With DFT-PBEsol, we obtain for cubic YScAuAg (F-43m) a softest optical mode frequency at q = 0 (negative if unstable) of 52.33 cm-1.
Calculations on the (001) surface of TiNi2Cu (Pmmn) (13.1 Å film) with DFT (LDA) yield a density of states N(E) averaged over approximately EF ± 0.2 eV of 0.631 states/eV per atom.
Calculations on the (110) surface of orthorhombic disodium peroxide (NaO) (Cmce) (6.4 Å thick layer) with r2SCAN+D3(BJ)-ATM yield an E_vac − E_VBM of 3.42 eV.
With PET-OMAD-S (machine-learned potential), we obtain for tetragonal Y2Sc3 (I4/mmm) a c44 of 31.13 GPa, a Poisson's ratio (Hill) of 0.276, a polycrystalline longitudinal elastic wave velocity vl of 4.333 km s⁻¹, a transverse sound velocity vt of the polycrystalline aggregate of 2.409 km s⁻¹ and an elastic-constant Debye temperature TD of 268.5 K.
With TM, we obtain for CuCo2Sn2 (Pmma) (remark: doubtful: it includes the strain energy of another functional's geometry) a ΔEf of -0.17 eV atom⁻¹.
Calculations on the (110) cubic TaRuCoZn surface (F-43m) (4.2 Å thick layer) with DFT-HSE06 yield a WF of 4.64 eV.
Calculations on a sheet of WMo2S6 (Cm) (2 layers) with r2SCAN+D3(BJ) yield an orientationally averaged effective hole mass (harmonic average) of 1.145 m_e.
With MACE-MPA-0+D3(BJ) (machine-learned potential), we obtain for MgCd3Se4 (P-43m) a polycrystalline longitudinal elastic wave velocity vl of 3.528 km s⁻¹, a transverse sound velocity vt of the polycrystalline aggregate of 1.595 km s⁻¹ and an elastic-constant Debye temperature TD of 176.0 K.
Calculations on a (110) slab of MgMnAu2 (with a thickness of about 9 Å) with HSE03 yield a density of states N(E) averaged over approximately EF ± 0.2 eV of 0.376 states/eV per atom, a degree of spin polarisation around EF of -12.32 % and a largest atomic spin magnetic moment of 4.560 Bohr magnetons.
Calculations on vanadium at the Ti position (site 1 of 2) in orthorhombic Ba4Ti3O10 (Fmm2) (1/6 substitution) with r2SCAN+D3(BJ)-ATM yield a substitution energy of 2.39 eV.
Calculations on the (11-20) surface of trigonal tricalcium dinitride (Ca3N2) (P-3m1) (5.8 Å thick layer) with DFT-PBEsol yield a CBM depth below vacuum of 2.41 eV.
With DFT-HSE06, we obtain for the (11-20) hexagonal Sc2PAs surface (P63/mmc) (7.5 Å thick layer) a theoretical band-gap energy of 0.43 eV.
Calculations on a neutral Al vacancy (site 2 of 3) in NbRuCoAl (P4mm) (48-atom cell) with DFT-r2SCAN (remark: not the ground state; doubtful) yield a net spin magnetisation per cell of 14.42 Bohr magnetons.
With HSE06+D3, we obtain for a sheet of In2SeS (P63mc) (4 layers) an E_vac − E_VBM of 6.07 eV.
Calculations on Nb_Ti (3-fold site) in Ti4GaC3 MAX phase (dopant: Nb, 12.5%) with DFT-PBEsol yield a density of states N(E) averaged over approximately EF ± 0.4 eV of 0.288 states/eV per atom.
With DFT (LDA), we obtain for tetragonal ScPd5In2 (I4/mmm) a density of states N(E) averaged over approximately EF ± 0.4 eV of 0.332 states/eV per atom.
Calculations on trigonal MgAu2AgAl2 (P-3m1) with DFT-PBEsol yield a softest optical mode frequency at q = 0 (negative if unstable) of 60.66 cm-1.
Calculations on tetragonal Fe6Ga2N (P4/mmm) with DFT-r2SCAN yield a density of states N(E) averaged over approximately EF ± 0.4 eV of 0.569 states/eV per atom, a degree of spin polarisation around EF of -48.68 % and a largest atomic spin magnetic moment of 2.755 Bohr magnetons.
With SevenNet-0 (machine-learned potential), we obtain for the (010) monoclinic Ba6O5F surface (C2/m) (11.6 Å thick layer) an E_surf of 0.62 J/m².
With DFT-r2SCAN, we obtain for the (100) tetragonal Pd5Ni2 surface (I4/mmm) (5.4 Å thick layer) (remark: doubtful: the cells may differ in a second way, such as a distortion that only some of them made, so their differences needn't come from the stated change) a net magnetization of 0.52 μ_B/atom.
Calculations on orthorhombic TaNbW2Co12 (Fmm2) with MACE-MPA-0 (machine-learned potential) yield a transverse sound velocity vt of the polycrystalline aggregate of 2.891 km s⁻¹ and an elastic-constant Debye temperature TD of 421.2 K.
With optB88-vdW, we obtain for Bi_Sb (next to 6 Te) in monoclinic Sb4S3SeTe2 (Cm) (1/12 substitution) a substitution energy of -0.17 eV.
With r2SCAN+D3(BJ), we obtain for a nanosheet of trigonal nickel diselenide (NiSe2) (P-3m1) (1 layer thick) an E_vac − E_VBM of 5.15 eV.
Calculations on O_F in monoclinic AgCrTeF2 (P2/m) (1/12 substitution) with DFT-PBEsol yield a cell parameter a of 3.859 Å, a b-axis lattice constant of 5.709 Å, a length of lattice vector c of 3.922 Å, a ⟨dNN⟩ (dopant site, 2-fold coordination) of 1.781 Å and a relative change in volume per atom of -1.095 %.